First-principles data

Calculations on Sr2TiMnTe6 (P-3m1) with RPBE yield a magnetic moment per atom of 0.3 Bohr magnetons per atom.